Simulation summary

Sn$_7$GeO$_{16}$ in Immm, #71, oxygen vacancy, position 8l, fractional coordinates 0, 0.19, 0.38, optimal growth conditions for incorporating the defect; r²SCAN with HSE06 band edges; formation energy with Fermi level at valence band top (charge +2) -3.10 eV
Li$_2$Pt(IO$_3$)$_6$ in P3, #143, substitutional magnesium impurity at the lithium site, 1a site (0, 0, 0), in equilibrium with the host's decomposition products; r²SCAN with HSE06 band edges; formation energy with Fermi level at valence band top (charge +1) -1.43 eV; formation energy with Fermi level at valence band top (charge 0) 0.88 eV; formation energy with Fermi level at valence band top (charge -1) 3.74 eV
BaSi$_6$ON$_8$ in Imm2, #44, nitrogen antisite on the silicon site, 8e site at (0.2, 0.34, 0.97), most favorable growth conditions for the defect; r²SCAN with HSE06 band edges (remark: further charges may be stable); formation energy with Fermi level at valence band top (charge +1) 7.58 eV; formation energy with Fermi level at valence band top (charge 0) 8.52 eV; formation energy with Fermi level at valence band top (charge -1) 10.19 eV; formation energy with Fermi level at valence band top (charge -2) 13.15 eV; formation energy with Fermi level at valence band top (charge -3) 17.19 eV
BaZn(CO$_3$)F$_2$ in P6$_3$/m, #176, substitutional nitrogen impurity at the oxygen site, in the growth limit that most favours this defect; r²SCAN with HSE06 band edges (remark: further charges may be stable); formation energy with Fermi level at valence band top (charge 0) 3.05 eV; formation energy with Fermi level at valence band top (charge -1) 5.87 eV
CdC$_4$N$_2$H$_4$Cl$_2$ in C2/m, #12, hydrogen vacancy, in equilibrium with the host's decomposition products; r²SCAN+rVV10 with HSE06 band edges; formation energy with Fermi level at valence band top (charge +1) -0.51 eV; formation energy with Fermi level at valence band top (charge 0) 1.99 eV; formation energy with Fermi level at valence band top (charge -1) 5.53 eV
kotoite-type magnesium orthoborate, substitutional fluorine impurity at the oxygen site, Wyckoff position 8h (0.2, 0.7, 0.36), at the chemical potential limit most favourable to the defect; r²SCAN with HSE06 band edges; formation energy with Fermi level at valence band top (charge +1) -2.40 eV; formation energy with Fermi level at valence band top (charge 0) 2.92 eV; formation energy with Fermi level at valence band top (charge -1) 7.51 eV
radium indium oxide Ra$_2$In$_2$O$_5$ in Ima2, #46, interstitial oxygen, in the growth limit that most favours this defect; r²SCAN with HSE06 band edges (remark: further charges may be stable); formation energy with Fermi level at valence band top (charge -1) 1.88 eV; formation energy with Fermi level at valence band top (charge -2) 2.92 eV
zinc-blende CdTe in F-43m, interstitial Cu, in the growth that favours it most; r²SCAN+rVV10 with HSE06 band edges; formation energy with Fermi level at valence band top (charge +1) 0.23 eV; formation energy with Fermi level at valence band top (charge 0) 1.79 eV; formation energy with Fermi level at valence band top (charge -1) 4.16 eV
copper scandium hafnium selenide CuScHfSe$_4$ in Imma, #74, substitutional aluminum impurity at the hafnium site, in the growth limit that most favours this defect; r²SCAN with HSE06 band edges; formation energy with Fermi level at valence band top (charge 0) 0.87 eV; formation energy with Fermi level at valence band top (charge -1) 0.88 eV
NaZnPO4 in P21/c, Cl on O's site, site 4e at 0.31 0.64 0.09, in the growth that favours it most; r²SCAN with HSE06 band edges; formation energy with Fermi level at valence band top (charge +1) -1.54 eV; formation energy with Fermi level at valence band top (charge 0) 2.36 eV; formation energy with Fermi level at valence band top (charge -1) 5.86 eV
magnesium cadmium zinc selenide Mg$_2$CdZnSe$_4$ in I-42m, #121, substitutional lithium impurity at the zinc site, in the growth limit that most favours this defect; r²SCAN+rVV10 with HSE06 band edges; formation energy with Fermi level at valence band top (charge +1) 1.02 eV; formation energy with Fermi level at valence band top (charge 0) 1.05 eV; formation energy with Fermi level at valence band top (charge -1) 1.66 eV
wurtzite gallium nitride, nitrogen vacancy, in the growth limit that most favours this defect; r²SCAN with HSE06 band edges (remark: further charges may be stable); formation energy with Fermi level at valence band top (charge +3) -0.71 eV; formation energy with Fermi level at valence band top (charge +2) -0.31 eV; formation energy with Fermi level at valence band top (charge +1) 0.05 eV; formation energy with Fermi level at valence band top (charge 0) 2.95 eV; formation energy with Fermi level at valence band top (charge -1) 6.04 eV
titanium trisulfide in P2$_1$/m, #11, titanium vacancy, in the growth limit that most favours this defect; r²SCAN+rVV10 with HSE06 band edges; formation energy with Fermi level at valence band top (charge -1) 3.08 eV; formation energy with Fermi level at valence band top (charge -2) 3.80 eV
double perovskite La$_2$MgGeO$_6$, substitutional antimony impurity at the germanium site, in the growth limit that most favours this defect; r²SCAN with HSE06 band edges; formation energy with Fermi level at valence band top (charge +1) -2.89 eV
cadmium diarsenide in I4$_1$22, #98, substitutional carbon impurity at the arsenic site, in the growth limit that most favours this defect; r²SCAN+rVV10 with HSE06 band edges; formation energy with Fermi level at valence band top (charge 0) 3.66 eV; formation energy with Fermi level at valence band top (charge -1) 3.67 eV
NaBa$_4$Sb$_3$O$_{12}$ in Im-3m, #229, substitutional fluorine impurity at the oxygen site, 12e site at (0.27, 0, 0), most favorable growth conditions for the defect; r²SCAN with HSE06 band edges; formation energy with Fermi level at valence band top (charge +1) -2.06 eV; formation energy with Fermi level at valence band top (charge -1) 4.42 eV